First-principles data

Within BEEF-vdW on rescaled rev-vdW-DF2 geometries, outward hopping of atomic oxygen at the Si-terminated C54-type TiSi₂(111) surface (axes a < b < c, the most weakly bound atom of an adsorbed layer of 4.4 O atoms/nm² (3 per cell), with the others left on the surface, from its most stable site 2.15 to 4.3 Å deep to that up to 2.15 Å deep) (remark: not checked against measurements; the clean surface is partly reconstructed; not the effective barrier, as the route passes a lower minimum that would trap the atom) is found to have a transition-state energy relative to the initial state, excluding zero-point energy of 0.47 eV.